ωB97X-D3(BJ) gives the gas-phase abstraction MoH2(EtCp)2 + H → MoH(EtCp)2 + H2 a first product's Hirshfeld charge on molybdenum of 0.36 e, a r(H-H) for the newly formed bond in product 2 of 0.76 Å and a H–H Mayer bond order (newly formed bond, second product) of 1.00.